1. PbAg₂SrS₄ (I4̄2m), +1.5% uniaxial strain along [100]: PET-MAD-S 1.6 (machine-learned potential) energy relative to the unstrained cell 1.355 meV/atom, uniaxial stress, positive in tension 1.232 GPa
2. ZnAl2SeTe3 (P1), -2.25% uniaxial strain along [001]: r2SCAN+SOC energy relative to the unstrained cell 2.758 meV/atom, uniaxial stress, positive in tension -1.327 GPa
3. rutile GeO₂ (P4₂/mnm), -0.75% biaxial strain in the (110) plane: rigid-ion Morse (force field) energy relative to the unstrained cell 2.148 meV/atom, mean in-plane stress, positive in tension -4.949 GPa
4. Al₂Ga₂BAs₅ (R3m), +1.5% biaxial strain in the (10-10) plane, other dimensions held: r2SCAN+rVV10 energy relative to the unstrained cell 5.807 meV/atom, mean in-plane stress, positive in tension 2.870 GPa
5. In₂YCsI₄Br₂ (P1), +1% uniaxial strain along [001]: PET-OMat-S (machine-learned potential) energy relative to the unstrained cell 0.079 meV/atom, uniaxial stress, positive in tension 0.057 GPa
6. GaAgFr₂F₆ (Fm3̄m), -1.5% biaxial strain in the (111) plane: r2SCAN+D3(BJ)-ATM energy relative to the unstrained cell 1.915 meV/atom, mean in-plane stress, positive in tension -1.174 GPa
7. zincblende MgTe, +1.6% biaxial strain in the (001) plane, other dimensions held: PET-OMat-S (machine-learned potential) energy relative to the unstrained cell 3.497 meV/atom, mean in-plane stress, positive in tension 1.054 GPa
8. TiAgCuFr₂S₄ (C222), +1% uniaxial strain along [010]: SCAN+rVV10 energy relative to the unstrained cell 0.337 meV/atom, uniaxial stress, positive in tension 0.443 GPa
9. Na₃HF₂ (Immm), +0.8% uniaxial strain along [001]: SevenNet-0 (machine-learned potential) energy relative to the unstrained cell 0.149 meV/atom, uniaxial stress, positive in tension 0.446 GPa
10. NbHfLaO₆ (P3̄1c), +1% biaxial strain in the (0001) plane, other dimensions held: r²SCAN energy relative to the unstrained cell 3.673 meV/atom, mean in-plane stress, positive in tension 4.022 GPa
11. SnMg₂GeN₄ (Pmn2₁), -1% uniaxial strain along [100]: PET-OMat-S+D3(BJ) (machine-learned potential) energy relative to the unstrained cell 0.925 meV/atom, uniaxial stress, positive in tension -2.333 GPa
12. Ge₃Si (P3m1), +2% biaxial strain in the (0001) plane, other dimensions held: r²SCAN energy relative to the unstrained cell 10.27 meV/atom, mean in-plane stress, positive in tension 3.750 GPa
13. NbTaHf₂Ge₂ (Immm), +3% shear strain between [001] and [010]: PET-OMAD-S (machine-learned potential) energy relative to the unstrained cell 2.998 meV/atom, shear stress 1.838 GPa
14. inverse Heusler SnRuMn₂, -1.5% biaxial strain in the (111) plane, other dimensions held: SevenNet-l3i5 (machine-learned potential) energy relative to the unstrained cell 5.563 meV/atom, mean in-plane stress, positive in tension -3.904 GPa
15. Bi₂LaO₄Br (P4/mmm), -0.8% uniaxial strain along [100]: GGA-PBEsol energy relative to the unstrained cell 0.421 meV/atom, uniaxial stress, positive in tension -0.932 GPa
16. NiIrW₂ (Pmm2), +3% uniaxial strain along [100]: PET-OMat-S (machine-learned potential) energy relative to the unstrained cell 14.68 meV/atom, uniaxial stress, positive in tension 10.43 GPa
17. epsilon-InAu₃, +1.5% biaxial strain in the (001) plane: MS0 (remark: doubtful) energy relative to the unstrained cell 4.758 meV/atom
18. cubic BAs (F-43m), -0.8% uniaxial strain along [110]: LDA energy relative to the unstrained cell 0.880 meV/atom, uniaxial stress, positive in tension -2.610 GPa
19. MoZnN₂ (P6₃/mmc), +1% biaxial strain in the (0001) plane: AM05 energy relative to the unstrained cell 3.716 meV/atom, mean in-plane stress, positive in tension 6.303 GPa
20. CaSrI₄ (P2/m), -2% biaxial strain in the (100) plane: rev-vdW-DF2 energy relative to the unstrained cell 3.356 meV/atom, mean in-plane stress, positive in tension -0.646 GPa
21. MgCd3S4 (P-43m), -2.4% biaxial strain in the (001) plane: GGA-PBEsol energy relative to the unstrained cell 4.410 meV/atom, mean in-plane stress, positive in tension -1.244 GPa
22. HfO2 (Pca21), -4.5% uniaxial strain along [001], other dimensions held: r²SCAN energy relative to the unstrained cell 29.41 meV/atom, uniaxial stress, positive in tension -18.04 GPa
23. B2 AlRh, -3% biaxial strain in the (110) plane: CHGNet 0.3.0 (machine-learned potential) energy relative to the unstrained cell 19.03 meV/atom, mean in-plane stress, positive in tension -8.696 GPa
24. AlN (Fm3̄m), -3% biaxial strain in the (110) plane, other dimensions held: PET-OMAD-S+D3(BJ) (machine-learned potential) energy relative to the unstrained cell 35.51 meV/atom, mean in-plane stress, positive in tension -24.83 GPa
25. ZrS₃ (P2₁/m), +1.5% uniaxial strain along [010]: GFN1-xTB (tight binding) (remark: doubtful: it relaxed to a cell whose proportions differ from the given one's by over 8%) energy relative to the unstrained cell 1.122 meV/atom, uniaxial stress, positive in tension 1.276 GPa
26. GaSc₂N₃ (P3̄m1), -0.5% biaxial strain in the (0001) plane: r²SCAN energy relative to the unstrained cell 0.989 meV/atom, mean in-plane stress, positive in tension -2.662 GPa
27. D019 GaFe₃, +1.6% biaxial strain in the (10-10) plane: PET-OMat-S (machine-learned potential) energy relative to the unstrained cell 4.106 meV/atom, mean in-plane stress, positive in tension 3.249 GPa
28. LT-Mo₂ZrO₈, -1% uniaxial strain along [010]: r²SCAN energy relative to the unstrained cell 0.250 meV/atom, uniaxial stress, positive in tension -0.436 GPa
29. Al₂GaScN₄ (P3m1), -0.5% uniaxial strain along [0001]: SCAN energy relative to the unstrained cell 0.224 meV/atom, uniaxial stress, positive in tension -1.213 GPa
30. Zn₂K₃RbAs₂H₂ (Pm), -3.6% uniaxial strain along [001]: LDA energy relative to the unstrained cell 2.238 meV/atom, uniaxial stress, positive in tension -0.807 GPa
31. full-Heusler AlFe₂Nb, -2% biaxial strain in the (110) plane: LDA energy relative to the unstrained cell 15.67 meV/atom, mean in-plane stress, positive in tension -10.39 GPa
32. Mg₂SeTe (I4̄2d), -1.5% biaxial strain in the (100) plane: PET-OMat-S (machine-learned potential) energy relative to the unstrained cell 1.617 meV/atom, mean in-plane stress, positive in tension -0.593 GPa